Relaxed structures from a DFT study of ZrCl4 adsorbed on hydroxylated tetragonal SrTiO3(001), SrO-ended, with 3.3 OH that bridge two Sr and 3.3 lattice OH per nm²

They can include metastable forms and reference structures, such as a clean host or a free molecule. Learned potentials proposed many of the starting structures, and made any amorphous part.

A slab (Cl4H16O64Sr24Ti16Zr), relaxed in r2SCAN+rVV10 with the first 52 atoms held:
125
Lattice="11.0046 0 0 0 11.0046 0 0 0 34" pbc="T T F"
H 7.202 3.811 5.001
H 1.052 4.454 5.002
H 1.699 9.312 5
H 6.559 9.95 5.001
O 7.132 3.881 5.954
O 1.125 4.382 5.954
O 1.627 9.383 5.953
O 6.628 9.88 5.954
H 8.071 2.937 6.75
H 2.567 8.441 6.75
H 5.689 10.823 6.749
H 0.185 5.322 6.752
O 5.189 0.32 7.47
O 8.568 2.433 7.471
O 10.689 5.822 7.472
O 3.065 7.939 7.47
Sr 2.659 0.046 7.571
O 10.838 0.168 7.592
O 2.918 2.586 7.591
Sr 0.096 2.71 7.569
Sr 5.461 2.849 7.569
Sr 2.797 5.41 7.571
Sr 8.16 5.549 7.572
O 5.336 5.67 7.591
O 8.421 8.091 7.593
Sr 5.598 8.211 7.57
Sr 10.963 8.352 7.569
Sr 8.299 10.91 7.571
O 6.912 4.096 9.231
O 1.341 4.164 9.23
O 1.41 9.598 9.231
O 6.843 9.667 9.232
Ti 10.989 0.018 9.427
O 6.875 1.38 9.446
Ti 2.769 2.735 9.428
O 9.629 4.127 9.438
Ti 5.487 5.519 9.428
O 1.373 6.882 9.445
Ti 8.273 8.237 9.431
O 4.128 9.629 9.438
Ti 5.491 0.014 9.511
O 1.373 1.379 9.488
Ti 8.268 2.739 9.513
O 4.128 4.127 9.488
Ti 10.993 5.516 9.513
O 6.875 6.882 9.488
Ti 2.765 8.243 9.513
O 9.63 9.63 9.49
O 4.135 1.363 9.721
O 9.615 1.387 9.721
O 4.112 6.889 9.72
O 9.636 6.866 9.723
Sr 2.754 0.06 11.445
Sr 5.472 2.798 11.442
O 2.57 2.862 11.434
O 8.135 2.881 11.406
O 5.65 5.342 11.4
O 0.156 5.368 11.414
Sr 2.776 5.439 11.441
Sr 8.207 5.532 11.431
Sr 5.569 8.217 11.422
Sr 10.953 8.248 11.44
O 8.148 8.441 11.419
O 5.591 10.83 11.43
Sr 8.248 10.967 11.445
Sr 0.032 2.754 11.46
O 2.61 8.47 11.455
O 0.166 10.843 11.514
O 4.118 6.923 13.14
O 4.128 1.341 13.19
O 9.629 1.333 13.236
O 9.64 6.884 13.153
O 6.878 1.381 13.315
O 4.126 4.14 13.299
O 9.634 4.127 13.313
O 6.871 6.862 13.271
Ti 0.017 0.001 13.353
Ti 5.512 0.009 13.363
Ti 8.261 2.769 13.354
Ti 5.477 5.519 13.389
Ti 10.979 5.497 13.373
O 1.36 6.904 13.368
Ti 2.73 8.241 13.369
Ti 8.249 8.225 13.445
O 1.342 1.378 13.505
Ti 2.769 2.741 13.459
O 9.663 9.639 13.527
O 6.86 9.651 13.535
O 6.908 4.095 13.574
O 1.343 4.176 13.63
O 4.132 9.642 13.602
O 1.391 9.646 13.709
Sr 8.267 0.034 15.242
O 3.014 2.694 15.248
O 5.366 5.652 15.234
Sr 5.545 8.159 15.242
O 8.508 2.55 15.293
Sr 5.496 2.871 15.338
Sr 2.837 5.364 15.341
Sr 8.107 5.528 15.337
O 10.634 5.751 15.347
O 8.218 8.02 15.253
Sr 10.932 8.259 15.326
Sr 2.736 0.055 15.4
O 5.649 0.356 15.414
O 2.812 7.835 15.388
Sr 0.112 2.771 15.478
O 10.866 0.195 15.734
H 8.02 3.012 16.089
H 0.193 5.346 16.127
H 3.06 8.454 16.102
H 5.245 10.751 16.096
O 4.322 9.613 16.8
O 7.143 3.85 16.905
O 1.156 4.609 16.892
O 1.223 9.434 17.119
H 4.287 9.757 17.749
Zr 11.004 0 17.754
H 7.373 3.657 17.817
H 1.018 4.426 17.825
Cl 8.844 9.707 17.765
Cl 2.046 1.453 17.881
H 1.639 9.022 17.885
Cl 9.758 2.152 18.158
Cl 0.443 10.141 19.993

A slab (Cl4H16O64Sr24Ti16Zr), relaxed in r2SCAN+rVV10 with the first 52 atoms held:
125
Lattice="11.0046 0 0 0 11.0046 0 0 0 34" pbc="T T F"
H 7.202 3.811 5.001
H 1.052 4.454 5.002
H 1.699 9.312 5
H 6.559 9.95 5.001
O 7.132 3.881 5.954
O 1.125 4.382 5.954
O 1.627 9.383 5.953
O 6.628 9.88 5.954
H 8.071 2.937 6.75
H 2.567 8.441 6.75
H 5.689 10.823 6.749
H 0.185 5.322 6.752
O 5.189 0.32 7.47
O 8.568 2.433 7.471
O 10.689 5.822 7.472
O 3.065 7.939 7.47
Sr 2.659 0.046 7.571
O 10.838 0.168 7.592
O 2.918 2.586 7.591
Sr 0.096 2.71 7.569
Sr 5.461 2.849 7.569
Sr 2.797 5.41 7.571
Sr 8.16 5.549 7.572
O 5.336 5.67 7.591
O 8.421 8.091 7.593
Sr 5.598 8.211 7.57
Sr 10.963 8.352 7.569
Sr 8.299 10.91 7.571
O 6.912 4.096 9.231
O 1.341 4.164 9.23
O 1.41 9.598 9.231
O 6.843 9.667 9.232
Ti 10.989 0.018 9.427
O 6.875 1.38 9.446
Ti 2.769 2.735 9.428
O 9.629 4.127 9.438
Ti 5.487 5.519 9.428
O 1.373 6.882 9.445
Ti 8.273 8.237 9.431
O 4.128 9.629 9.438
Ti 5.491 0.014 9.511
O 1.373 1.379 9.488
Ti 8.268 2.739 9.513
O 4.128 4.127 9.488
Ti 10.993 5.516 9.513
O 6.875 6.882 9.488
Ti 2.765 8.243 9.513
O 9.63 9.63 9.49
O 4.135 1.363 9.721
O 9.615 1.387 9.721
O 4.112 6.889 9.72
O 9.636 6.866 9.723
Sr 2.702 0.023 11.432
Sr 8.308 0.01 11.436
Sr 0.049 2.736 11.434
Sr 5.481 2.808 11.433
O 2.58 2.904 11.404
O 8.094 2.891 11.413
O 0.113 5.396 11.412
O 5.703 5.389 11.437
Sr 2.77 5.461 11.435
Sr 5.487 8.205 11.428
O 2.638 8.415 11.42
O 0.134 10.816 11.419
O 5.67 10.819 11.447
Sr 8.226 5.507 11.46
Sr 0.016 8.282 11.459
O 8.052 8.407 11.519
O 4.173 1.38 13.146
O 9.652 1.413 13.136
O 4.171 6.924 13.144
O 1.414 1.346 13.313
O 4.092 4.134 13.267
O 9.589 4.18 13.321
O 1.41 6.847 13.331
O 9.625 6.959 13.259
Ti 0.011 0.017 13.425
O 6.931 1.339 13.399
Ti 2.782 2.722 13.39
Ti 8.262 2.737 13.361
Ti 5.472 5.483 13.443
Ti 10.98 5.487 13.376
Ti 2.741 8.207 13.383
Ti 8.247 8.273 13.35
O 9.568 9.661 13.436
Ti 5.498 10.977 13.358
O 4.11 9.661 13.467
O 1.296 4.133 13.582
O 6.883 4.067 13.624
O 6.933 6.864 13.579
O 1.391 9.565 13.602
O 6.822 9.614 13.739
O 10.92 0.195 15.232
O 2.883 2.627 15.238
O 5.179 5.502 15.244
Sr 8.363 0.019 15.277
Sr 2.686 0.075 15.284
O 8.629 2.544 15.341
Sr 0.136 2.679 15.349
Sr 5.409 2.88 15.329
Sr 2.706 5.352 15.332
O 10.748 5.766 15.311
Sr 5.497 8.018 15.34
O 5.256 0.39 15.388
Sr 8.178 5.475 15.407
O 2.976 7.867 15.36
Sr 0.001 8.387 15.423
O 8.44 8.389 15.772
H 8.046 2.929 16.109
H 0.193 5.271 16.1
H 2.572 8.462 16.119
H 5.538 10.869 16.159
O 1.827 9.45 16.847
O 7.099 3.683 16.915
O 1.036 4.368 16.92
O 6.961 6.776 17.153
Cl 5.963 9.699 17.72
H 0.874 4.572 17.843
H 6.513 6.261 17.831
Zr 8.191 8.324 17.772
H 1.732 9.329 17.794
H 7.263 3.583 17.855
Cl 10.375 7.184 18.075
Cl 9.229 10.605 18.053
Cl 7.578 7.669 20.039

A slab (Cl4H16O64Sr24Ti16Zr), relaxed in r2SCAN+rVV10 with the first 52 atoms held:
125
Lattice="11.0046 0 0 0 11.0046 0 0 0 34" pbc="T T F"
H 7.202 3.811 5.001
H 1.052 4.454 5.002
H 1.699 9.312 5
H 6.559 9.95 5.001
O 7.132 3.881 5.954
O 1.125 4.382 5.954
O 1.627 9.383 5.953
O 6.628 9.88 5.954
H 8.071 2.937 6.75
H 2.567 8.441 6.75
H 5.689 10.823 6.749
H 0.185 5.322 6.752
O 5.189 0.32 7.47
O 8.568 2.433 7.471
O 10.689 5.822 7.472
O 3.065 7.939 7.47
Sr 2.659 0.046 7.571
O 10.838 0.168 7.592
O 2.918 2.586 7.591
Sr 0.096 2.71 7.569
Sr 5.461 2.849 7.569
Sr 2.797 5.41 7.571
Sr 8.16 5.549 7.572
O 5.336 5.67 7.591
O 8.421 8.091 7.593
Sr 5.598 8.211 7.57
Sr 10.963 8.352 7.569
Sr 8.299 10.91 7.571
O 6.912 4.096 9.231
O 1.341 4.164 9.23
O 1.41 9.598 9.231
O 6.843 9.667 9.232
Ti 10.989 0.018 9.427
O 6.875 1.38 9.446
Ti 2.769 2.735 9.428
O 9.629 4.127 9.438
Ti 5.487 5.519 9.428
O 1.373 6.882 9.445
Ti 8.273 8.237 9.431
O 4.128 9.629 9.438
Ti 5.491 0.014 9.511
O 1.373 1.379 9.488
Ti 8.268 2.739 9.513
O 4.128 4.127 9.488
Ti 10.993 5.516 9.513
O 6.875 6.882 9.488
Ti 2.765 8.243 9.513
O 9.63 9.63 9.49
O 4.135 1.363 9.721
O 9.615 1.387 9.721
O 4.112 6.889 9.72
O 9.636 6.866 9.723
Sr 2.695 0.025 11.429
Sr 8.3 0.013 11.434
Sr 0.043 2.736 11.435
Sr 5.48 2.808 11.428
O 2.59 2.914 11.401
O 8.094 2.881 11.419
O 0.111 5.388 11.412
O 5.709 5.379 11.425
Sr 2.767 5.46 11.435
Sr 5.49 8.207 11.431
O 2.627 8.419 11.418
O 0.125 10.8 11.425
O 5.676 10.829 11.447
Sr 8.229 5.498 11.461
Sr 0.007 8.28 11.46
O 8.075 8.433 11.522
O 4.151 1.354 13.149
O 9.617 1.366 13.13
O 4.14 6.893 13.129
O 9.595 6.915 13.235
O 1.398 1.372 13.278
O 4.131 4.107 13.277
O 9.638 4.129 13.331
O 1.377 6.87 13.324
Ti 0.004 0.027 13.43
Ti 5.502 0 13.357
O 6.89 1.368 13.444
Ti 2.767 2.737 13.385
Ti 8.281 2.763 13.375
Ti 5.476 5.5 13.43
Ti 10.99 5.517 13.378
Ti 2.74 8.227 13.375
Ti 8.243 8.265 13.356
O 4.134 9.62 13.448
O 6.896 6.903 13.531
O 9.604 9.614 13.53
O 6.931 4.098 13.623
O 1.337 4.166 13.582
O 1.405 9.575 13.623
O 6.857 9.65 13.738
O 10.977 0.264 15.225
O 2.88 2.624 15.232
O 5.239 5.531 15.225
Sr 8.38 0.025 15.295
Sr 2.657 0.091 15.281
O 8.652 2.522 15.35
Sr 0.147 2.736 15.34
Sr 5.413 2.847 15.281
Sr 2.767 5.355 15.341
O 10.735 5.778 15.314
O 2.98 7.854 15.349
Sr 5.478 8.127 15.294
O 5.185 0.321 15.409
Sr 8.128 5.508 15.478
Sr 10.999 8.382 15.478
O 8.339 8.17 15.75
H 8.068 2.904 16.122
H 0.207 5.298 16.095
H 2.599 8.437 16.121
H 5.697 10.811 16.066
O 7.081 3.625 16.87
O 1.082 4.419 16.914
O 1.878 9.426 16.868
O 6.665 9.844 17.035
Zr 8.101 8.407 17.731
H 7.148 3.75 17.818
H 0.896 4.605 17.837
Cl 6.326 6.66 17.799
H 1.755 9.36 17.817
Cl 9.849 10.182 17.799
H 6.329 10.182 17.879
Cl 9.835 6.673 18.171
Cl 7.326 9.183 19.933

A slab (Cl4H16O64Sr24Ti16Zr), relaxed in r2SCAN+rVV10 with the first 52 atoms held:
125
Lattice="11.0046 0 0 0 11.0046 0 0 0 34" pbc="T T F"
H 7.202 3.811 5.001
H 1.052 4.454 5.002
H 1.699 9.312 5
H 6.559 9.95 5.001
O 7.132 3.881 5.954
O 1.125 4.382 5.954
O 1.627 9.383 5.953
O 6.628 9.88 5.954
H 8.071 2.937 6.75
H 2.567 8.441 6.75
H 5.689 10.823 6.749
H 0.185 5.322 6.752
O 5.189 0.32 7.47
O 8.568 2.433 7.471
O 10.689 5.822 7.472
O 3.065 7.939 7.47
Sr 2.659 0.046 7.571
O 10.838 0.168 7.592
O 2.918 2.586 7.591
Sr 0.096 2.71 7.569
Sr 5.461 2.849 7.569
Sr 2.797 5.41 7.571
Sr 8.16 5.549 7.572
O 5.336 5.67 7.591
O 8.421 8.091 7.593
Sr 5.598 8.211 7.57
Sr 10.963 8.352 7.569
Sr 8.299 10.91 7.571
O 6.912 4.096 9.231
O 1.341 4.164 9.23
O 1.41 9.598 9.231
O 6.843 9.667 9.232
Ti 10.989 0.018 9.427
O 6.875 1.38 9.446
Ti 2.769 2.735 9.428
O 9.629 4.127 9.438
Ti 5.487 5.519 9.428
O 1.373 6.882 9.445
Ti 8.273 8.237 9.431
O 4.128 9.629 9.438
Ti 5.491 0.014 9.511
O 1.373 1.379 9.488
Ti 8.268 2.739 9.513
O 4.128 4.127 9.488
Ti 10.993 5.516 9.513
O 6.875 6.882 9.488
Ti 2.765 8.243 9.513
O 9.63 9.63 9.49
O 4.135 1.363 9.721
O 9.615 1.387 9.721
O 4.112 6.889 9.72
O 9.636 6.866 9.723
Sr 2.701 0.024 11.431
Sr 8.307 0.01 11.434
Sr 0.049 2.736 11.434
Sr 5.483 2.807 11.434
O 2.58 2.904 11.404
O 8.093 2.89 11.412
O 0.11 5.394 11.413
O 5.704 5.388 11.437
Sr 2.77 5.461 11.435
Sr 5.487 8.205 11.431
O 2.636 8.414 11.42
O 0.134 10.815 11.419
O 5.668 10.816 11.447
Sr 8.228 5.507 11.459
Sr 0.016 8.283 11.461
O 8.052 8.408 11.519
O 4.162 1.368 13.145
O 9.641 1.402 13.134
O 4.159 6.912 13.142
O 1.405 1.354 13.312
O 4.101 4.124 13.265
O 9.596 4.166 13.319
O 1.395 6.854 13.332
O 9.612 6.946 13.26
Ti 0.011 0.02 13.424
O 6.919 1.341 13.396
Ti 2.784 2.722 13.389
Ti 8.273 2.748 13.361
Ti 5.472 5.485 13.442
Ti 10.992 5.497 13.376
Ti 2.751 8.22 13.383
Ti 8.248 8.273 13.351
O 9.575 9.651 13.438
Ti 5.509 10.986 13.358
O 4.114 9.648 13.467
O 1.303 4.139 13.58
O 6.888 4.07 13.624
O 6.921 6.87 13.575
O 1.395 9.571 13.602
O 6.825 9.617 13.741
O 10.921 0.197 15.232
O 2.883 2.628 15.237
O 5.179 5.502 15.244
Sr 8.367 0.017 15.276
Sr 2.685 0.08 15.284
O 8.625 2.537 15.339
Sr 0.136 2.686 15.347
Sr 5.414 2.883 15.331
Sr 2.709 5.354 15.332
O 10.745 5.756 15.312
Sr 5.494 8.02 15.342
O 5.248 0.391 15.388
Sr 8.179 5.485 15.403
O 2.971 7.865 15.359
Sr 0.007 8.387 15.42
O 8.443 8.381 15.769
H 8.049 2.929 16.109
H 0.194 5.267 16.102
H 2.572 8.462 16.119
H 5.538 10.87 16.156
O 1.83 9.453 16.848
O 7.109 3.693 16.913
O 1.04 4.371 16.922
O 6.959 6.777 17.153
Cl 5.975 9.707 17.717
H 0.879 4.572 17.846
H 6.517 6.258 17.833
Zr 8.195 8.32 17.77
H 1.729 9.332 17.794
H 7.273 3.595 17.853
Cl 10.38 7.183 18.073
Cl 9.24 10.599 18.051
Cl 7.58 7.66 20.035
